Calculated properties

Formula & Space group & Case & Theory & Remark & Result \\
\hline
fluorite CaF$_2$ & - & point defect $\mathrm{B_{Ca}}$ & DFT-HSE06 & - & distance from the B atom to its nearest neighbour, F (charge -3) 1.46 Å; displacement of the B atom from the lattice site (charge -3) 1.79 Å \\
Nb$_2$O$_5$ (amorphous) & - & one He atom, single-cell bottleneck in a ring containing 6 niobium and 6 oxygen atoms, center-to-nearest-atom distance 1.95 Å in the pristine glass, closest approach 2.25 Å between He and O & r2SCAN+rVV10 & not checked against measurements; a learned potential made the glass & barrier to permeation (highest point of the easiest path through the glass, relative to the free gas) 0.53 eV; barrier to diffusion (highest point of the easiest path through the glass, relative to the lowest site) 0.57 eV; zero-point correction to the barrier to permeation 0.06 eV \\
an isolated pair of neutral Sb and W atoms & - & lowest electronic state found, classical scattering by the repulsive part of the potential, by centre-of-mass energy & scalar-relativistic MP2 & not checked against measurements & momentum-transfer cross section (at 100 eV) 5.64 Å² \\
gas-phase dissociative electron attachment e⁻ + Ti(SiH3)(OMe)3 → Ti(OMe)3 + SiH3⁻ & - & - & PBE0-D3(BJ)//ωB97X-D3(BJ) & not checked against measurements & thermochemical threshold energy at 0 K 0.68 eV \\
C11b PdTi$_2$ & - & geometry optimized at the r²SCAN level & HSE06 + Boltzmann transport with a constant mean free path & not checked against measurements & transverse orbital magnetoresistance Δρ/ρ (averaged over three axes, with field times mean free path at 100 T nm) 0.55 %; transverse orbital magnetoresistance Δρ/ρ (averaged over three axes, with field times mean free path at 1000 T nm) 19 %; longitudinal orbital magnetoresistance Δρ/ρ (averaged over three axes, with field times mean free path at 100 T nm) 0.29 %; longitudinal orbital magnetoresistance Δρ/ρ (averaged over three axes, with field times mean free path at 1000 T nm) 9.1 % \\
a-SiO$_2$ slab with 4.1 surface OH per nm² & - & reaction Mo(CO)6 → Mo(CO)5* + CO at a full inhibitor layer of trimethoxy(propyl)silane (bound by Si(nPr)(OMe)3 + H* → SiC5H13O2* + CH4O; 2.8 per nm²), A = 1.45 nm², P = 10 Pa & transition-state theory on r2SCAN+rVV10 & not checked against measurements; from a constrained structure, not a true saddle; one patch of a glass that a learned potential made; the slab has a lower form; with estimated vibrations & log10 of the prefactor of the reaction from the adsorbed state in s⁻¹ (250 °C) 12.1; log10 of the rate constant of the reaction from the adsorbed state in s⁻¹ (250 °C) -22.4 \\
initially bare α-Al2O3(0001), after adsorbing 2.9 HF per nm² & - & reaction HF(g) → HF(surface, split or whole), 1.37 nm² cell & rev-vdW-DF2//r2SCAN+rVV10 & not checked against measurements & mean reaction energy (from zero up to this coverage) -2.21 eV; mean reaction energy (from 0.7 per nm² up to this coverage) -2.18 eV \\
beta-Si$_3$N$_4$ & - & point defect $\mathrm{C_{N}}$, N site with Si coordination number 3 and average bond distance 1.73 Å, supercell moment 1 μB for charge 0, 0 μB for charge -1, metastable atomic arrangement for charge -1 & DD-r2SCAN + one-dimensional multiphonon theory with HSE06 coupling & other routes probably dominate; such values missed their lab check badly, and real capture can be far faster & direct multiphonon capture cross-section at 300 K (hole capture at charge -1) 1.3e-21 cm² \\
Pd$_2$Si & P$\bar{6}$2m & Si_Pd–V_Pd defect complex & RPBE & the same calculation in r2SCAN missed its lab check on diffusion in compounds; its lowest form is 2 × Pd vacancy plus Si interstitial; a lower path may exist; may not be converged with the cell's size; the crystal distorts easily, so it may depend on the cell & activation energy of diffusion, formation plus migration (in the basal plane, stoichiometric crystal at 300 °C) 3.05 eV \\
gas-phase reaction MoO2Br2 + Si(CH3)(OSiH3)3 → MoO(OSi(OSiH3)3)(CH3)Br2 & - & second reactant: a molecular model of a methyl; surface modeled: a low-k organosilicate & PBE0-D3(BJ)//ωB97X-D3(BJ) (ωB97X-V for some structures) & not checked against measurements; another of the model's groups binds in the highest saddle, which may lie too low & activation enthalpy at 298 K (from separated reactants, singlet path) 124.0 kJ/mol \\
amorphous phase of In-Ga-Zn-O with 1:2:1 cation stoichiometry & - & H atom (neighbours Zn at 1.60 Å (which has 4 O); nearest O at 2.30 and 2.45 Å) at interstitial H (charge 0; as H on metal; nearest metals Zn at 1.6 Å, Ga at 2.6 Å, Zn at 3.2 Å, Ga at 3.4 Å and In at 3.4 Å) & DFT-r2SCAN & a learned potential made the glass; the structure isn't a minimum in HSE06; this form is never the stable one in HSE06 & isotropic ¹H hyperfine coupling 770 MHz; principal ¹H hyperfine value (smallest in size) 767 MHz; principal ¹H hyperfine value (middle in size) 770 MHz; principal ¹H hyperfine value (largest in size) 772 MHz \\
free pair of neutral nickel and hafnium atoms & - & b = 0 trajectory on the lowest electronic state found, as a function of relative translational energy & scalar-relativistic Hartree-Fock & not checked against measurements & distance of closest approach (at 300 eV) 0.846 Å; distance of closest approach (at 1000 eV) 0.641 Å; distance of closest approach (at 3000 eV) 0.467 Å \\
gaseous SCl3⁻ & - & singlet, anion of: sulfur trichloride & ωB97X-D3(BJ) & - & zero-point energy 0.094 eV \\
clean (111) surface of platinum & - & surface Pt atom (bonded to 9 Pt, and to Ru of the adsorbate; 0.1 Å above the adsorbate-free surface's top heavy atom; one of 2 alike) beside the adsorbed product of the step RuCp2 → Ru(C5H5)* + C5H5*, adsorbate coverage of 0.94 per nm² & PBEsol ΔSCF on r2SCAN+rVV10 geometries & its lab check passed, but had no case like this; the program warned about the relaxation's electronic state; the product may have lower forms & core-level Pt 4f7/2 binding energy (from the Fermi level, calibrated to one measured line) 70.72 eV; core-level Pt 4f7/2 binding-energy shift (relative to the substrate's own line) -0.35 eV \\
gas-phase dissociative electron attachment e⁻ + Ru(MeCp)(dmpd) → Ru(MeCp)⁻ + dmpd & - & dmpd: 2,4-dimethylpentadienyl & r2SCAN-D4//ωB97X-D3(BJ) & not checked against measurements; a ground state's spin is unsure & thermochemical threshold energy at 0 K 4.44 eV \\
4H-SiC & P63mc & Ta on Si's site, 4H polytype, quasi-cubic (k) Si site, charge +1, no free-carrier scattering, 1e20 defects/cm³ & PBEsol (partly with r2SCAN force constants) + T-matrix and Boltzmann transport & the same calculation in r2SCAN missed its lab check on dopants that give free carriers; the defect's scattering is probably a little low; from a small supercell, whose images affect the defect strongly & mean phonon-defect scattering rate (2 THz) 5.5 ns⁻¹; mean phonon-defect scattering rate (3 THz) 190 ns⁻¹; mean phonon-defect scattering rate (4 THz) 610 ns⁻¹; mean phonon-defect scattering rate (6 THz) 93 ns⁻¹; mean phonon-defect scattering rate (8 THz) 79 ns⁻¹; mean phonon-defect scattering rate (12 THz) 77 ns⁻¹ \\
gas-phase dissociative electron attachment e⁻ + AlCl(OMe) → AlCl⁻ + OCH3 & - & - & B2GP-PLYP-D3(BJ)//ωB97X-D3(BJ) & not checked against measurements & thermochemical threshold energy at 0 K 2.78 eV \\
gas-phase dissociation WCp(CO)2 → W(CO)2 + Cp & - & - & r2SCAN-D4//ωB97X-D3(BJ) & not checked against measurements; a ground state's spin is unsure & bond dissociation energy at 0 K 4.63 eV \\
H$_2$(ads) → 2 H(ads) on Mo(110) with 8.0 preadsorbed H atoms per nm² & - & periodic surface cell of 1.12 square nanometres & rev-vdW-DF2 & this method missed its lab check on clean surfaces' barriers & reverse activation barrier from the separately adsorbed products 1.05 eV; energy of the transition state relative to the gas-phase reactant -0.24 eV; energy of the transition state less that on the clean surface, both relative to the gas 0.09 eV \\
gaseous MoCl5(NMe3) & - & name: pentachloro(trimethylamine)molybdenum & ωB97X-D3(BJ) & - & largest Cl-Mo-N angle 175 degrees \\
an isolated pair of neutral Ga and Ta atoms & - & lowest electronic state found, relative to the separate atoms & scalar-relativistic MP2 & not checked against measurements & interaction energy (0.9 Å apart) 268.1 eV \\
reaction Co(CO)* → Co* + CO* on Co/Si-terminated CoSi(100) precovered with 13.7 Si per nm² & - & periodic surface cell of 1.17 square nanometres & r2SCAN+rVV10//rev-vdW-DF2 & the same calculation in rev-vdW-DF2 missed its lab check on clean surfaces' barriers; the barrier may be too high, as the path starts above the reactants' lowest state; the saddle has no imaginary mode on a rigid slab; the slab's lower magnetic state isn't used & activation barrier from the adsorbed reactant 1.77 eV \\
adsorbed HF on bare amorphous InGaZnO$_4$ & - & coverage 0.86 per nm², reacted: split into F (on In and Zn) and H (on O), 1 F-H bond opened & rev-vdW-DF2//r2SCAN+rVV10 & not checked against measurements; one small patch, and a learned potential made the glass; other products may be lower & reactive adsorption energy from the gas (negative if exothermic) -1.49 eV \\
Aurivillius-phase Ta$_2$Bi$_2$SrO$_9$ & Cmc2$_1$ & point defect $\mathrm{Sb_{Sr}}$ & DFT-r2SCAN & - & Bader charge of the Sb atom (defect charge +3) 2.94 e; Bader charge of the Sb atom (defect charge +1) 2.00 e \\
the aqueous cleavage of the Si-O bond of SiF3-OSi(CH3)3 (a cluster model of a silylated oxide or low-k film) by acid hydrolysis with H3O⁺ & - & 3 further explicit waters, etchant at 1 mol/L, associative path & PBE0-D3(BJ)/SMD//B3LYP-D4 & this method missed its lab check; no saddle was found, so a constrained structure stands in for it & Gibbs energy of the first transition state relative to the separated reactants (Si-O forms, 25 °C) 55.7 kJ/mol \\
clean (110)-oriented NiAl surface & - & C atom (bonded to 2 H and O, and to Ni of the surface) of intact adsorbed HCHO, adsorbate coverage of 1.08 per nm² & r2SCAN+rVV10 & - & bond length C-H 1.09 Å; bond length C-O 1.46 Å; bond length C-Ni (to the surface) 1.93 Å; height above the adsorbate-free surface's top heavy atom 1.7 Å \\
one Mo atom on free-standing monolayer 1H-MoTe2 with one Mo vacancy & - & - & RPBE on r2SCAN+rVV10 geometries & the same calculation in r2SCAN+rVV10 missed its lab check & binding energy (at its deepest site, against the free atom, positive if bound) 9.42 eV; energy relative to the free atom (at the transition state for passing through) -2.35 eV; energy relative to an adatom on the pristine sheet (at its deepest site) -8.84 eV; energy relative to an adatom on the pristine sheet (at the transition state for passing through) -1.77 eV \\
loss of OH from GaCl$_2$(OH) to give GaCl$_2$ in the gas phase & - & - & B2GP-PLYP-D3(BJ)//ωB97X-D3(BJ) & not checked against measurements & bond dissociation energy at 0 K 4.24 eV \\
gaseous RhFCl & - & name: chlorofluororhodium & B2GP-PLYP-D3(BJ)//ωB97X-D3(BJ) & not checked against measurements & vertical ionization energy 10.47 eV; vertical electron affinity 2.87 eV; adiabatic electron affinity 3.01 eV; anion vertical detachment energy 3.28 eV \\
additional ruthenium atom in the amorphous Si$_2$N$_2$O matrix & - & for q = +3, averaged over cells with only the lowest-energy site of each counted & DFT-r2SCAN & this method missed its lab check; a learned potential made the glass; the guest binds to a flaw of the glass in some cells & distance from Ru to its nearest atom 2.03 Å \\
gas-phase ligand exchange between Al(CH$_3$)$_2$Cl and SiH$_2$Cl$_2$ to form Al(CH$_3$)Cl$_2$ and SiH$_2$ClCH$_3$ & - & - & r2SCAN-D4//ωB97X-D3(BJ) & not checked against measurements & activation enthalpy at 298 K (from separated reactants, singlet path) 63.3 kJ/mol \\
interstitial H in amorphous In-Zn oxide (In:Zn = 2:1) & - & 168-atom sample no. 2, Fermi level at the conduction band minimum, against ½H2 & HISS & a learned potential made the glass; the activation energy is too high, to judge by measurements & lowest formation energy plus long-range migration barrier (charge +1) 0.05 eV \\